Calculated properties

At the r2SCAN+rVV10 level, the reaction La-O + H2 → La-H + H-O of one molecule with one La-O bond in non-crystalline La₂Si₂O₇ (at a representative 2.64 Å La–O bond, with the attacked La coordinated by 8 O, and the leaving O by 1 Si and 3 La at 94°, 98° and 113° to that bond) (remark: a learned potential made the glass) shows a ZPE correction to the energy of the unreacted molecule next to the bond (relative to the free gas and bare glass) of 0.15 eV.

According to r2SCAN+rVV10, the reaction Si-Si + NH3 → Si-NH2 + H-Si of one molecule with one Si-Si bond in amorphous SiOₓ with x = 1.75 (modelled as Si40O70) (at one 2.32 Å bond picked as typical, with the attacked Si bonded to 3 O and 1 Si, and the leaving Si to 2 O and 2 Si at angles of 106°, 106° and 117° to the bond) (remark: the glass is a bond-switching model; other bonds change too) has a ZPE correction to the energy of the unreacted molecule next to the bond (relative to the free gas and bare glass) of 0.17 eV and a ΔE_ZPE for the reaction (starting from the free gas and the empty glass) of 0.08 eV.